Crystal; Symmetry; Theory; Result
GeNb2O6; R3, No. 146; r2SCAN; "elastic constant (C11) 162 GPa; elastic constant (C12) 71.7 GPa; elastic constant (C13) 7.6 GPa; elastic constant (C33) 115 GPa; elastic constant (C44) 38.6 GPa; elastic constant (C14) 2.2 GPa"
ordered MgTe0.5S0.5; I-42d, No. 122; r2SCAN+rVV10 and r2SCAN; "elastic constant (C11) 60.9 GPa; elastic constant (C12) 42.6 GPa; elastic constant (C13) 42.7 GPa; elastic constant (C33) 60.6 GPa; elastic constant (C44) 25.1 GPa; elastic constant (C66) 23.7 GPa"